Simulation summary

Compound  Space group  Functional  Result
inverse spinel Mg2TiO4  Imma  HSE06  N_v*K* (electrons, HSE06) 1.7; effective mass m* of electrons along the axis of smallest mass from the HSE06 hybrid functional 0.79 m_0; effective mass m* of electrons along the axis of largest mass from the HSE06 hybrid functional 11.82 m_0; smallest HSE06 direct gap between the first and second conduction bands near the band edge 0.62 eV; assured Fermi surface complexity factor for electrons from HSE06 1.6; assured electron density-of-states effective mass (HSE06) 2.02 m_0
BeGaAl2GeN5  Cmc2_1  HSE06  N_v*K* (electrons, HSE06) 1; effective mass m* of electrons along the axis of smallest mass from the HSE06 hybrid functional 0.29 m_0; effective mass m* of electrons along the axis of largest mass from the HSE06 hybrid functional 0.34 m_0; smallest HSE06 direct gap between the first and second conduction bands near the band edge 0.99 eV; assured Fermi surface complexity factor for electrons from HSE06 1; assured electron density-of-states effective mass (HSE06) 0.31 m_0
Sc2Ga4O9  P6_3/mcm  HSE06  N_v*K* (electrons, HSE06) 1; effective mass m* of electrons along the axis of smallest mass from the HSE06 hybrid functional 0.35 m_0; effective mass m* of electrons along the axis of largest mass from the HSE06 hybrid functional 0.37 m_0; smallest HSE06 direct gap between the first and second conduction bands near the band edge 1.14 eV; assured Fermi surface complexity factor for electrons from HSE06 1; assured electron density-of-states effective mass (HSE06) 0.35 m_0
α-Ga2O3  -  HSE06  N_v*K* (electrons, HSE06) 1; effective mass m* of electrons along the axis of smallest mass from the HSE06 hybrid functional 0.26 m_0; effective mass m* of electrons along the axis of largest mass from the HSE06 hybrid functional 0.27 m_0; assured Fermi surface complexity factor for electrons from HSE06 1; assured electron density-of-states effective mass (HSE06) 0.26 m_0; smallest HSE06 direct gap between the first and second conduction bands near the band edge (up to 5 eV) 4.02 eV
InGaO3  Pnma  HSE06  N_v*K* (electrons, HSE06) 1; effective mass m* of electrons along the axis of smallest mass from the HSE06 hybrid functional 0.25 m_0; effective mass m* of electrons along the axis of largest mass from the HSE06 hybrid functional 0.27 m_0; smallest HSE06 direct gap between the first and second conduction bands near the band edge 1.69 eV; assured Fermi surface complexity factor for electrons from HSE06 1; assured electron density-of-states effective mass (HSE06) 0.26 m_0
ordered Mg0.8Zn0.2O  Immm  HSE06  N_v*K* (electrons, HSE06) 1; effective mass m* of electrons along the axis of smallest mass from the HSE06 hybrid functional 0.35 m_0; effective mass m* of electrons along the axis of largest mass from the HSE06 hybrid functional 0.37 m_0; assured Fermi surface complexity factor for electrons from HSE06 1; assured electron density-of-states effective mass (HSE06) 0.35 m_0; smallest HSE06 direct gap between the first and second conduction bands near the band edge (up to 5 eV) 3.55 eV
LuYO3  R-3  HSE06  N_v*K* (electrons, HSE06) 1; effective mass m* of electrons along the axis of smallest mass from the HSE06 hybrid functional 0.41 m_0; effective mass m* of electrons along the axis of largest mass from the HSE06 hybrid functional 0.49 m_0; smallest HSE06 direct gap between the first and second conduction bands near the band edge 1.54 eV; assured Fermi surface complexity factor for electrons from HSE06 1; assured electron density-of-states effective mass (HSE06) 0.45 m_0
BaSi4O9  P-6c2  HSE06  N_v*K* (electrons, HSE06) 1; effective mass m* of electrons along the axis of smallest mass from the HSE06 hybrid functional 0.44 m_0; effective mass m* of electrons along the axis of largest mass from the HSE06 hybrid functional 0.76 m_0; smallest HSE06 direct gap between the first and second conduction bands near the band edge 1.04 eV; assured Fermi surface complexity factor for electrons from HSE06 1; assured electron density-of-states effective mass (HSE06) 0.61 m_0
YAuO2  P6_3/mmc  HSE06  N_v*K* (electrons, HSE06) 3.8; effective mass m* of electrons along the axis of smallest mass from the HSE06 hybrid functional 0.34 m_0; effective mass m* of electrons along the axis of largest mass from the HSE06 hybrid functional 0.91 m_0; smallest HSE06 direct gap between the first and second conduction bands near the band edge 0.34 eV; assured Fermi surface complexity factor for electrons from HSE06 3.8; assured electron density-of-states effective mass (HSE06) 1.05 m_0
BeSi4O9  Cc  HSE06  N_v*K* (electrons, HSE06) 1; effective mass m* of electrons along the axis of smallest mass from the HSE06 hybrid functional 0.54 m_0; effective mass m* of electrons along the axis of largest mass from the HSE06 hybrid functional 0.56 m_0; smallest HSE06 direct gap between the first and second conduction bands near the band edge 1.58 eV; assured Fermi surface complexity factor for electrons from HSE06 1; assured electron density-of-states effective mass (HSE06) 0.54 m_0
Ba2As2O7  P-1  HSE06  N_v*K* (electrons, HSE06) 1; effective mass m* of electrons along the axis of smallest mass from the HSE06 hybrid functional 0.45 m_0; effective mass m* of electrons along the axis of largest mass from the HSE06 hybrid functional 0.53 m_0; smallest HSE06 direct gap between the first and second conduction bands near the band edge 0.80 eV; assured Fermi surface complexity factor for electrons from HSE06 1; assured electron density-of-states effective mass (HSE06) 0.48 m_0